Computed values

At the r²SCAN level, Zn2Ti3 in I4/mmm shows a reflectance (450 nm) of 49 %, a reflectance (550 nm) of 56 %, a reflectance (633 nm) of 57 % and a reflectance (650 nm) of 57 %. At the r²SCAN+rVV10 level, SnGaS3 in P2_1 shows a reflectance (450 nm) of 29 %, a reflectance (550 nm) of 30 %, a reflectance (633 nm) of 25 % and a reflectance (650 nm) of 24 %. At the r²SCAN level, Nb3PdAg in I4mm shows a reflectance (450 nm) of 58 %, a reflectance (550 nm) of 58 %, a reflectance (633 nm) of 60 % and a reflectance (650 nm) of 60 %. According to r²SCAN, MoTaTi in Cmcm has a reflectance (450 nm) of 51 %, a reflectance (550 nm) of 55 %, a reflectance (633 nm) of 62 % and a reflectance (650 nm) of 63 %. According to r²SCAN, AgNi9V2 in P4/mmm has a reflectance (450 nm) of 70 %, a reflectance (550 nm) of 72 %, a reflectance (633 nm) of 70 % and a reflectance (650 nm) of 70 %. According to r²SCAN, Fe2SrC2 in I4/mmm has a reflectance (450 nm) of 33 %, a reflectance (550 nm) of 42 %, a reflectance (633 nm) of 47 % and a reflectance (650 nm) of 47 %. At the r²SCAN level, SnRu2Mg2 in P4/mbm shows a reflectance (450 nm) of 47 %, a reflectance (550 nm) of 47 %, a reflectance (633 nm) of 50 % and a reflectance (650 nm) of 51 %. At the r²SCAN level, Hf4S in P2/c shows a reflectance (450 nm) of 49 %, a reflectance (550 nm) of 54 %, a reflectance (633 nm) of 54 % and a reflectance (650 nm) of 54 %. At the r²SCAN level, IrMg2Ca8 in C2/m shows a reflectance (450 nm) of 52 %, a reflectance (550 nm) of 59 %, a reflectance (633 nm) of 63 % and a reflectance (650 nm) of 64 %. At the r²SCAN+rVV10 level, ZrLaSe3 in Cmcm shows a reflectance (450 nm) of 35 %, a reflectance (550 nm) of 26 %, a reflectance (633 nm) of 21 % and a reflectance (650 nm) of 21 %. At the r²SCAN level, SnAl2Sc in I4/mmm shows a reflectance (450 nm) of 65 %, a reflectance (550 nm) of 68 %, a reflectance (633 nm) of 62 % and a reflectance (650 nm) of 62 %. At the r²SCAN level, Cu4Pd3Sc2 in C2/m shows a reflectance (450 nm) of 51 %, a reflectance (550 nm) of 48 %, a reflectance (633 nm) of 46 % and a reflectance (650 nm) of 46 %. At the r²SCAN level, Pd7Sr3B2 in R-3m shows a reflectance (450 nm) of 48 %, a reflectance (550 nm) of 50 %, a reflectance (633 nm) of 52 % and a reflectance (650 nm) of 52 %. According to r²SCAN+rVV10, BiTl2SbSe4 in Imma has a reflectance (450 nm) of 64 %, a reflectance (550 nm) of 58 %, a reflectance (633 nm) of 54 % and a reflectance (650 nm) of 53 %. At the r²SCAN level, PtB in I4/mmm shows a reflectance (450 nm) of 45 %, a reflectance (550 nm) of 40 %, a reflectance (633 nm) of 43 % and a reflectance (650 nm) of 43 %. According to r²SCAN, TbAgSn in P63mc has a reflectance (450 nm) of 47 %, a reflectance (550 nm) of 55 %, a reflectance (633 nm) of 58 % and a reflectance (650 nm) of 57 %. At the r²SCAN level, Sn3InMg2 in P4/mmm shows a reflectance (450 nm) of 82 %, a reflectance (550 nm) of 85 %, a reflectance (633 nm) of 84 % and a reflectance (650 nm) of 83 %. At the r²SCAN level, InMgCaBa in F-43m shows a reflectance (450 nm) of 60 %, a reflectance (550 nm) of 63 %, a reflectance (633 nm) of 58 % and a reflectance (650 nm) of 58 %. According to r²SCAN, Ti2Rh5Ir in Amm2 has a reflectance (450 nm) of 68 %, a reflectance (550 nm) of 65 %, a reflectance (633 nm) of 61 % and a reflectance (650 nm) of 60 %. At the r²SCAN level, VMo3 in Fm-3m shows a reflectance (450 nm) of 57 %, a reflectance (550 nm) of 59 %, a reflectance (633 nm) of 60 % and a reflectance (650 nm) of 61 %. At the r²SCAN level, ZnAu3Sc4 in R-3m shows a reflectance (450 nm) of 34 %, a reflectance (550 nm) of 37 %, a reflectance (633 nm) of 43 % and a reflectance (650 nm) of 45 %. At the r²SCAN level, Nb2AuAgSe4 in P-3m1 shows a reflectance (450 nm) of 37 %, a reflectance (550 nm) of 30 %, a reflectance (633 nm) of 35 % and a reflectance (650 nm) of 36 %. At the r²SCAN level, L21 InAg2Dy shows a reflectance (450 nm) of 50 %, a reflectance (550 nm) of 60 %, a reflectance (633 nm) of 55 % and a reflectance (650 nm) of 54 %. At the r²SCAN level, CuW2P3 in C2/m shows a reflectance (450 nm) of 46 %, a reflectance (550 nm) of 47 %, a reflectance (633 nm) of 49 % and a reflectance (650 nm) of 49 %.